Co3Ni8 intermetallic in C2/m, #12 / DFT (r2SCAN) / average net Bader charge per Co atom: 0.17 e / average net Bader charge per Ni atom: -0.06 e
lithium zinc selenide Li4ZnSe3 in Cc, #9 / DFT (r2SCAN) / hole effective mass along c: 0.50 m_e / hole effective mass along [010]: 2.0 m_e
Mg2ZrIn intermetallic in P4/mmm, #123 / DFT (r2SCAN) (remark: metallic, and in good metals electrons carry most of the heat) / electronic thermal conductivity from the Wiedemann–Franz law at 300 K: 43 W m-1 K-1 / bulk-to-shear modulus ratio: 1.48 / longitudinal sound velocity vL: 5.21 km/s / transverse sound velocity: 3.10 km/s / average sound velocity: 3.44 km/s / Debye temperature θD: 368 K / κL,min: 0.82 W m-1 K-1
LuNi2 Laves phase / DFT (r2SCAN) / DOS at the Fermi level: 0.57 per eV per atom
C13H20O4 in C2, #5 / r2SCAN+rVV10 / volume: 8.4 Å³/atom
Gd3MoO7 in Pnma / r2SCAN+U / m(Mo): 0.52 μ_B
uranium neptunium oxide U2NpO6 in P-3m1, #164 / r2SCAN+U / mean Bader basin volume V_Bader of U: 16.1 Å^3 / mean Bader basin volume V_Bader of Np: 15.7 Å^3 / mean Bader basin volume V_Bader of O: 12.4 Å^3
ScPdZn intermetallic in P-62m, #189 / DFT (r2SCAN) / DOS at the Fermi level: 0.77 per eV per atom
IrZnBi in I4/mmm / DFT (r2SCAN) / absorptive part of the interband relative permittivity at 3 eV: 17 / absorptive part of the interband relative permittivity at 5 eV: 10
CuAg4Au5 intermetallic in P4/mmm, #123 / DFT (r2SCAN) / R at λ = 450 nm: 42 % / R at λ = 550 nm: 77 % / R at λ = 633 nm: 89 % / R at λ = 650 nm: 90 %
potassium thallium scandium fluoride KTl2Sc3F12 in R-3m, #166 / DFT (r2SCAN) / main component Vzz of the EFG tensor at Sc: -4.15 ×10²¹ V/m² / asymmetry parameter of the electric field gradient at Sc: 0.21 / magnitude of the Sc quadrupole coupling constant: 22.1 MHz / highest nuclear quadrupole resonance frequency of scandium: 4.71 MHz
CoRh6Pt2 intermetallic in C2/m, #12 / DFT (r2SCAN) / average net Bader charge per Co atom: 0.61 e / average net Bader charge per Rh atom: 0.03 e / average net Bader charge per Pt atom: -0.38 e
Sc8CP3Se4 in R-3m / DFT (r2SCAN) (remark: metallic, and in good metals electrons carry most of the heat) / bulk-to-shear modulus ratio: 1.43 / longitudinal sound velocity vL: 6.69 km/s / transverse sound velocity: 4.03 km/s / average sound velocity: 4.45 km/s / Debye temperature θD: 498 K / κL,min: 1.2 W m-1 K-1
Pd4In3Ga4 intermetallic in Immm, #71 / DFT (r2SCAN) / occupation n_4d per Pd atom: 9.3 / barycentre of the filled part of the Pd 4d band referenced to the Fermi energy: -3.64 eV / occupation n_5s per In atom: 1.1 / barycentre of the filled part of the In 5s band referenced to the Fermi energy: -5.86 eV / occupation n_5p per In atom: 1.9 / barycentre of the filled part of the In 5p band referenced to the Fermi energy: -3.97 eV
strontium gold zinc antimonide Sr2Au3ZnSb4 in P-4m2, #115 / r2SCAN+rVV10 / L*: 76 / redness (a*): -2 / b* (CIELAB color): 1 / chroma C*: 2
barium strontium antimonide Ba2SrSb2 in P4/mbm, #127 / r2SCAN+rVV10 / DOS at the Fermi level: 0.076 per eV per atom